We ran RPA@r2SCAN on V$_2$MoRh (Fm-3m, cubic) and found that its energy of formation is -0.24 eV/atom.

When YHfB$_4$ (P6/mmm, hexagonal) (1/1 superlattice) is calculated with PET-OMAD-S (machine-learned potential), the shear modulus (Hill average) is 170.1 GPa, the Young's modulus (Hill average) is 394.2 GPa, the elastic constant C11 is 440.9 GPa, the elastic constant C12 is 46.51 GPa, the elastic constant C13 is 110.0 GPa and the elastic constant C33 is 321.6 GPa.